Calculated properties

When Ti substituting for Si at the coincidence interface of C54 TiSi2(001) with Ti-terminated TiN(111) (one antisite atom per 1.38 nm², matched at 7:19 surface cells, rotated by 4.2°, TiN strained by -3.1% and -3.6%, with a the shortest axis and c the longest) is calculated with DFT (r2SCAN) (remark: this method missed its lab check; an idealized interface, with no sites tried inside the TiN; a lower, rearranged form isn't counted; may not be fully relaxed; the host has moments that may be an artifact; the interface was relaxed in a higher electronic state; the conductor would break within itself first), the ΔW$_{sep}$ per antisite (Rice–Wang), antisite on the TiN fracture surface, negative if embrittling is 0.86 eV and the antisite-induced change in the work of separation per area, TiN fracture surface is 0.10 J m⁻². When W substituting for Si at the tetragonal WSi$_2$(110)/N-terminated TiN(111) coincidence interface (single antisite per 0.71 nm², domain-matched 4:9 in surface cells, rotated 0.2°, residual strain of 1.2% and 0.4% in the TiN) is calculated with DFT (PBEsol) (remark: the same calculation in r2SCAN missed its lab check; an idealized interface, with no sites tried inside the TiN), the ΔW$_{sep}$ per antisite (Rice–Wang), antisite on the TiN fracture surface, negative if embrittling is 0.64 eV. We ran DFT (PBEsol) on Al substituting for Sc at the Σ3 (112)[1-10] symmetric tilt grain boundary in L12 Al3Sc (one antisite atom per 1.64 nm²) (remark: not checked against measurements; the cut leaves faces that lie above the crystal's plain ones) and found that its Rice-Wang embrittlement energy per antisite atom, negative if embrittling, antisite atom at the most stable site of either fracture surface is -0.85 eV. When Si substituting for Co at the coincidence interface of Si-terminated CoSi2(111) with N-terminated wurtzite AlN(000-1) (one antisite atom per 1.10 nm², matched at 9:13 surface cells, rotated by 13.9°, AlN strained by 0.7% and 0.7%) is calculated with RPBE (remark: the same calculation in r2SCAN missed its lab check; an idealized interface, with no sites tried inside the AlN; the conductor would break within itself first), the ΔW$_{sep}$ per antisite (Rice–Wang), antisite on the CoSi$_2$ fracture surface, negative if embrittling is -0.56 eV. When Al substituting for Rh at the coincidence interface of RhAl(110) with O-terminated α-quartz SiO2(0001) (one antisite atom per 1.25 nm², matched at 10:6 surface cells, rotated by 0°, SiO2 strained by 0.9% and -1.1%) is calculated with DFT (r2SCAN) (remark: this method missed its lab check; an idealized interface, with no sites tried inside the SiO2; the partner has distorted; the conductor would break within itself first; the fracture surfaces are metastable; the bare oxygen-rich face may have a lower form), the ΔW$_{sep}$ per antisite (Rice–Wang), antisite on the RhAl fracture surface, negative if embrittling is 0.84 eV and the antisite-induced change in the work of separation per area, RhAl fracture surface is 0.11 J m⁻². We ran rev-vdW-DF2 on Si substituting for Ni at the coincidence interface of Pnma NiSi(010) with two sheets of graphene (one antisite atom every 1.13 nm², supercell of 4:21 surface cells, 12.6° in-plane rotation, 2.4% and 1% strain on the graphene side) (remark: the same calculation in r2SCAN missed its lab check; an idealized interface, with no sites tried inside the graphene) and found that its ΔW$_{sep}$ per antisite (Rice–Wang), antisite on the NiSi fracture surface, negative if embrittling is -0.10 eV. We ran DFT (r2SCAN) on Al substituting for Cu at the coincidence interface of Al-terminated θ-CuAl2(001) with Ti(0001) (1 antisite/1.08 nm², supercell matching 3:15 surface cells, rotation θ = 15°, ε(Ti) = 0.1%, -3.6%) (remark: this method missed its lab check; an idealized interface, with no sites tried inside the Ti; the partner has distorted; the host has moments that may be an artifact; the interface was relaxed in a higher electronic state; the conductor would break within itself first) and found that its ΔW$_{sep}$ per antisite (Rice–Wang), antisite on the CuAl$_2$ fracture surface, negative if embrittling is 0.32 eV and its antisite-induced change in the work of separation per area, CuAl$_2$ fracture surface is 0.05 J m⁻². We ran RPBE on substitution of Ti by Si at the coherent interface formed by C54 TiSi$_2$(001) and the O-terminated (0001) surface of α-quartz SiO$_2$ (one antisite defect in every 0.59 nm², 1:1 surface cells coincident, 0.1° twist, SiO$_2$ lattice strained by -2.9% and -3.4%, axes ordered from a (shortest) to c (longest)) (remark: the same calculation in r2SCAN missed its lab check; an idealized interface, with no sites tried inside the SiO2; the conductor would break within itself first; the fracture surfaces are metastable; the bare oxygen-rich face may have a lower form) and found that its ΔW$_{sep}$ per antisite (Rice–Wang), antisite on the TiSi$_2$ fracture surface, negative if embrittling is -1.41 eV.